## O interstitial near the amorphous Al₂O₃/amorphous InGa₃Zn₂O₈ interface, 3.6 Å into the amorphous Al2O3 from interface 1, bonded to 1 Al + 1 O at charge +1, bonded to 4 Al at charge -2
HSE06 results
remark: one site in one model; this method missed its lab check; includes rebonding
vertical level above valence band of amorphous InGa3Zn2O8 (charge +1 to 0): 3.14 eV
relaxation energy after the vertical transition (charge +1 to 0): 2.15 eV
mass-weighted displacement ΔQ between the charge states (+1/0): 8.4 amu^½ Å

## amorphous indium gallium oxide with an atomic In:Ga ratio of 2:1, O atom (bonded to 3 In and 1 Ga; 3.64 Å from the defect) at an O vacancy (charge +2; the missing O was bonded to 4 In; nearest metals In at 2.2 Å, In at 2.3 Å, In at 2.3 Å, In at 2.5 Å and In at 3.6 Å)
r²SCAN results
remark: not checked against measurements; a learned potential made the glass; without the cell's charged background, about 0.2 eV higher per unit of positive charge; with the core hole its sign may differ
initial-state O 1s binding-energy shift (relative to its element's mean in the defect-free film): -0.06 eV
initial-state O 1s binding-energy shift (relative to the same atom without the defect): 0.23 eV

## bare Ta(110), ordered monolayer of the sulfonic acid C12H26O3S (R-SO3H → RSO3* + ½ H2, R = dodecyl), 5.21 molecules per nm², 2 per cell
rev-vdW-DF2 results
number of gauche bonds in the tails: 0 per cell
mean number of bonds to the surface: 3 per molecule
mean bond length from the molecule's O to the surface's Ta: 2.29 Å

## β-gallium oxide, Hf–vacancy defect pair (Hf_Ga–V_O), on the Ga site with 6 O neighbours at a mean 2.00 Å and the O site with 4 Ga neighbours at a mean 2.01 Å, net spin 1 μB at charge +2 and 0 μB at charge +1, in a metastable form at charge +2 and +1
DD-r²SCAN + one-dimensional multiphonon theory with HSE06 coupling results
remark: one charge is never the lowest (negative U); the pair isn't bound at some charges; from an extrapolated curve; such values missed their lab check badly, and real capture can be far faster
direct multiphonon capture cross-section at 300 K (electron capture at charge +2): 1.2e-15 cm²

## cleavage of the Si–N bond of the silicon nitride cluster model Si(NH₂)₃-NH₂ by HF in aqueous solution, 1 further explicit water, etchant at 1 mol/L, associative path
ωB97M-V/C-PCM//B3LYP-D4 results
remark: this method missed its lab check; the change with temperature is unreliable; ωB97M-V's Si-N barriers are far below those from measured etch rates
log10 of the Eyring rate per bond in s⁻¹ (80 °C, 1 mol/L of etchant): 8.5

## single arsenic vacancy near the interface of fully strained Al₀.₂₅Ga₀.₇₅As on (001)-oriented GaAs, 5.0 Å into the Al0.25Ga0.75As from interface 1, at a site bonded to 1 Al + 3 Ga, Fermi level at the VBM of GaAs, against grey As
r²SCAN results
remark: one site in one model; not checked against measurements
formation energy (charge +3): 4.08 eV
formation energy (charge +2): 3.85 eV
formation energy (charge +1): 3.37 eV

## amorphous In-Ga-Zn-O (In:Ga:Zn = 2:1:3), O atom (neighbours Zn at 1.86 Å (which has 4 O), Ga at 2.01 Å (5 O), Zn at 2.02 Å (4 O), Zn at 2.36 Å (4 O); 2.51 Å from the defect) at interstitial H (charge -1; as H on metal; nearest metals Zn at 1.6 Å, Zn at 1.7 Å, Zn at 2.8 Å, Zn at 2.8 Å and Ga at 3.0 Å)
HSE06 on r²SCAN geometries results
remark: such values missed their lab check; a learned potential made the glass; usually not the lowest form at this charge
quadrupole coupling C_Q of ¹⁷O: 3.88 MHz
field-gradient asymmetry η: 0.16

## polar orthorhombic hafnium oxide (Pca2₁), Ta–H defect pair (Ta_Hf–Hᵢ), charge -1, spin 1/2, about C1 symmetry, nucleus: Ta with 1 H at 1.82 Å and 7 O at 2.02 to 2.73 Å, part of the defect and with the most spin
HSE06 results
remark: transition-metal guests' couplings missed their lab check; much of the isotropic part may be the PAW potential's error; the PAW potential made test molecules' isotropic parts too large; the electron may be partly the host's own; the orbital term is left out, and may be large; the isotropic part lacks core polarization; in a test radical the isotropic part was over 25% off the all-electron value
principal ¹⁸¹Ta hyperfine value (smallest in size): -236 MHz
principal ¹⁸¹Ta hyperfine value (middle in size): -344 MHz
principal ¹⁸¹Ta hyperfine value (largest in size): -447 MHz

## polar Pca2₁ phase of HfO₂ doped with C on 3.12% of anion sites and compensated by vacancies on 3.12% of O sites, stress-free, Hf32C2O60 cell, uniform polarization reversal with the polar and spacer layers swapping roles
r²SCAN results
remark: not checked against measurements; an electronic state is unsure
energy of the reversed state relative to the start, with the dopants left in place: 36.5 meV per formula unit
spontaneous polarization (half the charge switched along c): 43.8 μC/cm²

## amorphous gallium zinc oxide with an atomic Ga:Zn ratio of 1:2, Ga atom (bonded to 4 O; 3.04 Å from the defect) at interstitial H (charge +1; as a hydroxyl; nearest metals Zn at 2.3 Å, Zn at 2.5 Å, Ga at 2.6 Å, Zn at 2.8 Å and Zn at 2.9 Å)
HSE06 on r²SCAN geometries results
remark: such values missed their lab check; a learned potential made the glass
quadrupole coupling C_Q of ⁷¹Ga: -12.4 MHz

## Ge (germanium), Al–H defect pair (Al_Ge–Hᵢ), at the measured lattice, charge 0, Cs symmetry
HSE06 results
remark: the cell may be too small
bond length H-Ge (at the defect, 64-site cell, one k-point): 1.597 Å
bond length Al-H (at the defect, 64-site cell, one k-point): 1.697 Å

## α-cristobalite SiO2(101) with 4.9 Si-CH3 per nm², etch step (*O)3Si(CH3) + HF(g) + HF(g) → (*O)2SiF(CH3) + *OH + HF(g) (HF breaking the Si-O back bond, with a second HF as the proton's relay), 1.63 nm² cell
r²SCAN+rVV10 results
remark: the saddle covers only a later part of the step
zero-point correction to the activation barrier (from the adsorbed state): 0.04 eV
zero-point correction to the transition-state energy (relative to the separated reactants): 0.19 eV

## Si (silicon), Pt–Te defect pair (Pt_Si–Te_Si), charge +1, spin 1/2, about Cs symmetry, nucleus: Si with 4 Si at 2.35 to 2.36 Å, 5.88 Å from the atom with the most spin, mean of 2 alike
r²SCAN on HSE06 geometries results
remark: the isotropic part lacks core polarization
isotropic ²⁹Si hyperfine coupling a: -27.1 MHz
axial ²⁹Si hyperfine coupling b (A∥ = a + 2b): -4.20 MHz

## gas-phase dissociative ionization e⁻ + GaMe2(hmds) → GaMe2⁺ + hmds + 2 e⁻, hmds: bis(trimethylsilyl)amido
B2GP-PLYP-D3(BJ)//ωB97X-D3(BJ) results
remark: not checked against measurements
thermochemical threshold energy at 0 K: 10.18 eV

## α-quartz germanium dioxide (P3₁21), B-for-Ge substitution (B_Ge)
HSE06 results
remark: not checked against measurements
classical barrier to nonradiative capture (electron capture at charge 0): 0.19 eV
emission peak if radiative (electron capture at charge 0): 1.31 eV

## adlayer of hfac on Al/Cu-terminated θ-CuAl2(101), 1.88 nm² cell, hfac: hexafluoroacetylacetonate
rev-vdW-DF2 results
remark: at best metastable in rev-vdW-DF2
work function (3.2 per nm²): 5.63 eV
mean Bader charge per adsorbate (3.2 per nm²): -1.73 e

## wurtzite BeO (P63mc), Ar migration by the interstitial mechanism, path: the lowest for long-range travel, charge 0
r²SCAN results
remark: a rival form or path lies close; not checked against measurements
migration volume (positive if pressure raises the barrier): -0.7 Å³
slope of the migration barrier with tensile biaxial strain in the (001) plane: -279 meV/%
slope of the migration barrier with tensile strain under uniaxial stress along [100] (minimum over orientations): -161 meV/%
slope of the migration barrier with tensile strain under uniaxial stress along [100] (maximum over orientations): 7 meV/%

## amorphous In-Ga-Zn oxide (In:Ga:Zn = 2:1:1), O atom (bonded to 4 In; 3.47 Å from the defect) at two interstitial H from a split H2 (charge 0; as one H on metal and a hydroxyl; the metals nearest to either H are In at 1.7 Å, Zn at 2.5 Å, Ga at 2.6 Å, In at 2.6 Å and Ga at 3.0 Å)
r²SCAN results
remark: not checked against measurements; a learned potential made the glass; the structure isn't a minimum in HSE06; with the core hole its sign may differ
initial-state O 1s binding-energy shift (relative to its element's mean in the defect-free film): -0.04 eV
initial-state O 1s binding-energy shift (relative to the same atom without the defect): 0.41 eV

## bixbyite indium oxide, Pd-for-In substitution (Pd_In), charge 0, spin 1/2, on the In site with 6 O at a mean 2.18 Å, about Ci symmetry, nucleus: O with 1 Pd at 2.06 Å and 3 In at 2.17 to 2.24 Å, 2.06 Å from the atom with the most spin, mean of 2 alike
HSE06 results
isotropic ¹⁷O hyperfine coupling a: -14.0 MHz
axial ¹⁷O hyperfine coupling b (A∥ = a + 2b): -3.36 MHz
quadrupole coupling eQVzz/h of ¹⁷O: -4.37 MHz
field-gradient asymmetry η: 0.43
net spin on the atom (in its Voronoi cell): 0.016 electrons
net s spin on the atom (in its PAW sphere): 0.002 electrons

## reaction Mo((CH3)3CN)2(N(CH3)2)2(g) + 5 SiHCl3(g) → MoSi2(s) + 3 SiCl4(g) + 2 CH3C(CH2)CH3(g) + 4 HCN(g) + 6 H2(g) + 3 HCl(g)
rev-vdW-DF2 results
remark: this method missed its lab check, putting depositions too far uphill
electronic reaction energy: 9.72 eV
reaction free energy with each gas at 1 bar (200 °C): 0.50 eV
reaction free energy with each gas at 1 bar (300 °C): -1.10 eV
reaction free energy with each gas at 1 bar (400 °C): -2.70 eV

## non-crystalline InGaZnO₄ formed by cooling at 3 kelvin per picosecond, O atom (bonded to 1 In, 1 Ga and 1 Zn; 3.27 Å from the defect) at an O vacancy holding one H (charge +1; as H on metal; the missing O was bonded to 1 In, 1 Ga and 1 Zn; nearest metals Zn at 1.8 Å, In at 2.0 Å, Ga at 2.5 Å, Ga at 3.3 Å and In at 3.7 Å)
LAK on r²SCAN geometries results
remark: such values missed their lab check; a learned potential made the glass
quadrupole coupling C_Q of ¹⁷O: 5.04 MHz

## m-phase HfO₂(001) on an amorphous SiO₂ layer, O atom (bonded to 2 Si at 1.58 to 1.70 Å with an angle of 133°; 3.1 Å from the defect's centre; 2.8 Å into the amorphous SiO2 from the interface) at an O vacancy with added 2 F (charge -2; 0.2 Å into the amorphous SiO2 from the interface) in a stack
PBEsol ΔSCF on HSE06 geometries results
remark: atoms' shifts narrowly missed their lab check; one small model of the interface; atoms move off their sites
core-level O 1s binding-energy shift (relative to the same atom without the defect): -2.57 eV
initial-state part of the O 1s shift (relative to the same atom without the defect): -2.36 eV
final-state (screening) part of the O 1s shift (relative to the same atom without the defect): -0.21 eV

## Ni(111) whose terrace holds 1.2 I atoms per nm², etch step *Ni + *I → NiI(g) (the Ni is an adatom, and takes I from the terrace), 0.83 nm² cell
rev-vdW-DF2//r²SCAN+rVV10 results
remark: not checked against measurements
activation barrier: 0.11 eV
reverse barrier (from the adsorbed products): 0.11 eV

## amorphous indium gallium oxide with an atomic In:Ga ratio of 3:1, In atom (neighbours O at 2.12, 2.15, 2.18, 2.26 and 2.34 Å; H at 1.90 Å; nearest metal In at 3.22 Å; 1.9 Å from the defect) at two interstitial H from a split H2 (charge 0; as one H on metal and a hydroxyl; the metals nearest to either H are In at 1.9 Å, In at 2.4 Å, Ga at 2.4 Å, In at 2.5 Å and In at 2.9 Å)
HSE06 on r²SCAN geometries results
remark: such values missed their lab check, which had only other elements; a learned potential made the glass
quadrupole coupling C_Q of ¹¹⁵In: 110 MHz
field-gradient asymmetry η: 0.47

## F-43m GaAs host with phosphorus incorporated at 1.56% of the arsenic lattice positions (3.4×10²⁰ cm⁻³), periodic array of neutral dopants, at the undoped r2SCAN lattice, site symmetry -43m
r²SCAN results
remark: not checked against measurements
mean nearest-neighbor distance of P: 2.391 Å
displacement of P from the lattice site: 0.00 Å
mean nearest-neighbor distance of the replaced atom in the undoped host: 2.454 Å

## RuTi (Pm-3m), Mn-for-Ru substitution (Mn_Ru)
RPBE on r²SCAN geometries results
remark: not checked against measurements
solution energy (against bulk Mn and bulk Ru): 0.72 eV

## C (carbon) (Fd-3m), substitutional vanadium atom, net spin 1 μB at charge 0 and 2 μB at charge -1
HISS results
remark: this method missed its lab check
transition level above valence band (0/-1): 3.30 eV
transition level below conduction band (0/-1): 2.72 eV

## *COH → *CO + *H on the Hf/N-terminated HfN(100) facet
harmonic transition-state theory on r²SCAN+rVV10//rev-vdW-DF2 results
remark: the same calculation in rev-vdW-DF2 missed its lab check on barriers
log10 of the forward rate constant in s⁻¹ (200 °C): 4.8
log10 of the forward rate constant in s⁻¹ (300 °C): 6.2
log10 of the forward rate constant in s⁻¹ (400 °C): 7.2
log10 of the backward rate constant in s⁻¹ (300 °C, per site at unit coverages): -9.0

## gas-phase dissociative ionization e⁻ + CoCp(CO)(CNMe) → Co(CO)(CNMe) + Cp⁺ + 2 e⁻, CNMe: methyl isocyanide
PBE0-D3(BJ)//ωB97X-D3(BJ) results
remark: not checked against measurements
thermochemical threshold energy at 0 K: 11.41 eV

## pristine α-Al₂O₃(1-102), S atom (in C2H5S; bonded to C, and to Al of the surface; accepting an H bond from O) of reacted EtSH (split into C2H5S (on Al) and H (on O)), coverage 0.82 per nm²
PBEsol ΔSCF on r²SCAN+rVV10 geometries results
remark: not checked against measurements; other products may be lower
core-level S 2p3/2 binding-energy shift (relative to S bonded to H and C in gaseous EtSH): -2.41 eV

## the aqueous equilibrium [Ga(H2O)6]³⁺ + C5H7NO4²⁻ ⇌ [Ga(C5H7NO4)(H2O)3]⁺ + 3 H2O, ligand, in any protonation state: L-glutamate
PBE0-D3(BJ)/SMD//B3LYP-D4 with no outer waters results
remark: the same calculation in ωB97M-V/SMD missed its lab check; the method's mean absolute error on like measurements is 10.0 log units
log10 of the binding constant at 25 °C: 32.9

## NH₂ adsorbed on the (111) face of iridium already covered with 1.2 cyclopentadienyl ligands per square nanometer, 1.61 nm² cell
rev-vdW-DF2 results
net Bader charge on the adsorbate: -0.23 e
work function change on adsorption: -0.26 eV
highest harmonic wavenumber of the adsorbate: 3426 cm-1